compound & space group & system & method & remark & total magnetic moment per atom [μB per atom] & lab value \\
\hline
Mn3PtN & P-4m2 & - & PBEsol+SOC & - & 0.00 & - \\
PbRuTeO6 & P312 & -2% biaxial strain in the (0001) plane & PBEsol & - & 0.22 & - \\
Cs2NaMoF6 & Fm-3m & - & LDA & - & 0.30 & - \\
NbMnGa & I4mm & - & PBEsol & doubtful & 0.07 & - \\
CaCuF4 & P21/c & - & PBEsol & - & 0.17 & - \\
CrGa2S4 & P-3m1 & +0.75% biaxial strain in the (0001) plane & r2SCAN+rVV10 & - & 0.55 & - \\
NiPt & R-3m & - & LDA & - & 0.46 & NiPt (disordered, Fm-3m): saturation moment per atom = 0.25 μB (disordered, vibrating sample magnetometer) \\
PdNi & R-3m & - & r2SCAN+rVV10 & - & 0.59 & - \\